CGeSi [Cm] by GAM -> volume 14 Å³ per atom